r2SCAN meta-GGA run on ordered Sr0.5Ca0.5Ni2F6 (C2/m) (remark: doubtful) finished: mean electron mass = 6.38 electron masses
HSEsol run on boron monoselenide (P-3m1), 2D sheet, 1 layer (remark: doubtful) finished: mean electron mass = 0.28 electron masses
N12 run on HgZnSSe (Cm) finished: mean electron mass = 0.06 electron masses
SCAN+rVV10 run on PdSeI2 (P-1) (remark: doubtful: the gap is so narrow that the bands may be inverted) finished: mean electron mass = 0.27 electron masses
r2SCAN+D3(BJ) run on H6Cd2SeSBr6 (P1) finished: mean electron mass = 0.31 electron masses
DFT-LDA run on BiSbV2O8 (I-4) finished: mean electron mass = 0.92 electron masses
rVV10 run on scandium oxide bromide (Pmmn), 2D sheet, 1 layer finished: mean electron mass = 1.14 electron masses
GGA-PBEsol run on ordered Zn0.75Hg0.25S0.75Se0.25 (Amm2) finished: mean electron mass = 0.11 electron masses
r2SCAN meta-GGA run on AgCuGa2TeSe3 (P1) finished: mean electron mass = 0.08 electron masses
GGA-PBEsol run on SrLiBiTe3 (P21/m) finished: mean electron mass = 0.19 electron masses
GGA-PBEsol run on ordered ZnS0.25Se0.25Te0.5 (I-42m) finished: mean electron mass = 0.10 electron masses
PBEsol+D3(BJ) run on K2SnI6 (P2_1/c) finished: mean electron mass = 0.61 electron masses
GGA-PBEsol run on Cs2GeI4 (I4/mmm) finished: mean electron mass = 0.14 electron masses
HSE06+D3 run on SbSe2 (C2/m) finished: mean electron mass = 0.24 electron masses
GGA-PBEsol run on K2LiAlP2 (Ibam) finished: mean electron mass = 0.53 electron masses
GGA-PBEsol run on ordered Ba2Mg0.5Zn0.5Bi2 (I222) finished: mean electron mass = 0.38 electron masses
r2SCAN+rVV10 run on RbBaBr3 (Pmmn) finished: mean electron mass = 0.61 electron masses
GGA-PBEsol run on ordered In0.5Ga0.5S (C2/c) (remark: doubtful: the gap is so narrow that the bands may be inverted) finished: mean electron mass = 0.31 electron masses
r2SCAN+rVV10 run on Ba4PBiO (I4mm) finished: mean electron mass = 0.25 electron masses
vdW-DF2 run on SnPbGeBr6 (P312) finished: mean electron mass = 0.42 electron masses
r2SCAN meta-GGA run on MgZn3SeSTe2 (C2) finished: mean electron mass = 0.15 electron masses
revTPSS run on ringwoodite (dimagnesium silicate) finished: mean electron mass = 0.37 electron masses
SCAN+rVV10 run on Rb2Mg2BiAs (Imma) finished: mean electron mass = 0.11 electron masses
r2SCAN+D3(BJ) run on InGa5TeSe3S2 (Cm) finished: mean electron mass = 0.17 electron masses
optPBE-vdW run on KHBr2 (P6_3/mmc) finished: mean electron mass = 0.44 electron masses
r2SCAN meta-GGA run on Mo3S2Se4 (Cm), 2D sheet, 1 layer finished: mean electron mass = 0.50 electron masses
DFT-LDA run on ordered WS1.5Te0.5 (P2/m) finished: mean electron mass = 0.53 electron masses
rVV10 run on ordered HfS0.2Se1.6Te0.2 (Cm) (remark: doubtful) finished: mean electron mass = 0.48 electron masses
r2SCAN+D3(BJ) run on Ga2Te4S (C2/m) finished: mean electron mass = 0.34 electron masses
mBJ run on Mg3S2Te (Cm) finished: mean electron mass = 0.32 electron masses
r2SCAN meta-GGA run on ordered Zn0.125Cd0.875Se0.125Te0.875 (Pmm2) finished: mean electron mass = 0.09 electron masses
r2SCAN meta-GGA run on MgAgP (F-43m) finished: mean electron mass = 0.06 electron masses